Computed values

LDA predicts that a gold atom occupying a palladium lattice site in Ti6PdIn in Pm-3 (on 1 of 4 sublattice sites) (remark: doubtful: it includes the strain energy of another functional's geometry) has a substitution energy of -0.30 eV.
r2SCAN+D3(BJ) gives a zinc atom occupying a palladium lattice site in TiPdAu6 in C2/m (on 1 of 4 sublattice sites) (remark: doubtful: it includes the strain energy of another functional's geometry) a substitution energy of -0.14 eV.
r2SCAN+SOC gives an arsenic atom occupying a bismuth lattice site in NiBi2 in Pa-3 (on 1 of 16 sublattice sites) (remark: doubtful: it includes the strain energy of another functional's geometry) a substitution energy of -0.22 eV.
HSE06 gives an antimony atom occupying a titanium lattice site (3-fold site) in titanium aluminium carbide 312 MAX phase (on 1 of 24 sublattice sites) a substitution energy of 5.06 eV.
r2SCAN gives a germanium atom occupying a gallium lattice site in Ta4ZnGaC2 in P-6m2 (on 1 of 4 sublattice sites) (remark: doubtful) a substitution energy of 0.33 eV.
r2SCAN+rVV10 predicts that a platinum atom occupying a palladium lattice site in TiPdTe4 in P-3m1 (on 1 of 4 sublattice sites) has a substitution energy of -0.35 eV.
BEEF-vdW predicts that a phosphorus atom occupying a tellurium lattice site (site 2 of 3) in Hf2STe3 in Pm (on 1 of 12 sublattice sites) has a substitution energy of 0.68 eV.
AM05 gives As substituting for S (site 4 of 5) in Cd4Hg3S5Se2 in Cm (1 in 15) (remark: doubtful: it includes the strain energy of another functional's geometry) a substitution energy of 1.59 eV.
PBEsol gives a germanium atom occupying an indium lattice site (site 4 of 6) in Au5Ag2In6Sb2 in P1 (on 1 of 12 sublattice sites) a substitution energy of 0.57 eV.
r2SCAN predicts that a selenium atom occupying a silicon lattice site (site 1 of 2) in two-layer pseudowollastonite (monocalcium silicate) in C2/c (on 1 of 6 sublattice sites) (remark: doubtful: two programs disagree under PBEsol) has a substitution energy of 8.62 eV.
PET-OMAD-S (machine-learned potential) gives a gallium atom occupying a germanium lattice site (next to 5 Ge, 2 Ta and 3 W) in Ta2WGe6 in C222 (on 1 of 24 sublattice sites) a substitution energy of -0.22 eV.
LDA predicts that a sulfur atom occupying a chlorine lattice site in LiAgCl2 in I-42d (on 1 of 16 sublattice sites) (remark: doubtful: it includes the strain energy of another functional's geometry) has a substitution energy of 2.19 eV.
PBEsol predicts that a manganese atom occupying a niobium lattice site (site 3 of 3) in TaNb5Mo6 in C2/m (on 1 of 10 sublattice sites) has a substitution energy of 0.83 eV.
r2SCAN predicts that a hafnium atom occupying an indium lattice site in chalcopyrite copper indium selenide in I-42d (on 1 of 8 sublattice sites) has a substitution energy of -0.32 eV.
PBEsol predicts that C substituting for Ge (next to 4 Si) in SnSiGe2 in P-4m2 (1 in 16) has a substitution energy of 1.91 eV.
HSE06 predicts that a silver atom occupying a magnesium lattice site in MgZr3Ti2 in P4/mmm (on 1 of 4 sublattice sites) (remark: doubtful: it includes the strain energy of another functional's geometry) has a substitution energy of 0.04 eV.
r2SCAN predicts that a chlorine atom occupying a selenium lattice site in Pd3Se4 in I41/amd (on 1 of 16 sublattice sites) has a substitution energy of -0.07 eV.
SevenNet-l3i5 (machine-learned potential) gives Ru substituting for Ir in Ca2IrCuN in P4/mmm (1 in 6) a substitution energy of 0.34 eV.
r2SCAN predicts that a lithium atom occupying a copper lattice site in Ca2Pt3Cu in R-3m (on 1 of 4 sublattice sites) has a substitution energy of -0.23 eV.
r2SCAN+SOC predicts that a sodium atom occupying a lithium lattice site in Li2CuAs in P-3m1 (on 1 of 36 sublattice sites) (remark: doubtful: it includes the strain energy of another functional's geometry) has a substitution energy of 0.71 eV.
LDA predicts that a silicon atom occupying a germanium lattice site in CoNiGe4 in Fmmm (on 1 of 16 sublattice sites) (remark: doubtful: it includes the strain energy of another functional's geometry) has a substitution energy of -0.27 eV.
r2SCAN predicts that Nb substituting for Mo in VMoO5 in P4/n (1 in 4) (remark: doubtful) has a substitution energy of -1.95 eV.
rVV10 gives a gold atom occupying a zirconium lattice site in 1T-zirconium(IV) telluride (on 1 of 9 sublattice sites) a substitution energy of 3.35 eV.
HSE06 gives a palladium atom occupying a rhodium lattice site in WRh3 in P63/mmc (on 1 of 18 sublattice sites) a substitution energy of 0.60 eV.
HSE06 predicts that Pt substituting for Ag in Ca4AuAg2 in R-3m (1 in 8) has a substitution energy of -1.67 eV.
HSE06 predicts that an indium atom occupying a cobalt lattice site in Co2AlSi2 in P-3m1 (on 1 of 12 sublattice sites) has a substitution energy of 3.47 eV.
LDA gives a cadmium atom occupying an indium lattice site (2-fold site) in In2SnBi2 in C2/m (on 1 of 12 sublattice sites) a substitution energy of 0.14 eV.
r2SCAN+SOC gives a phosphorus atom occupying a nitrogen lattice site (4-fold site) in Hf4N5 in I4/m (on 1 of 20 sublattice sites) (remark: doubtful: it includes the strain energy of another functional's geometry) a substitution energy of 2.44 eV.
HSE06 predicts that a copper atom occupying an aluminum lattice site in purple plague (AuAl2) in Fm-3m (on 1 of 32 sublattice sites) (remark: doubtful) has a substitution energy of 1.03 eV.
r2SCAN+rVV10 gives Ti substituting for W (site 2 of 7) in W13Cr3 in Amm2 (1 in 26) a substitution energy of -0.66 eV.
HSE06 gives a copper atom occupying a niobium lattice site in niobium tetratelluride in C2/c (on 1 of 6 sublattice sites) (remark: doubtful: it includes the strain energy of another functional's geometry) a substitution energy of 2.72 eV.
PBEsol gives N substituting for O in Y3ScO in R-3m (1 in 7) a substitution energy of 2.70 eV.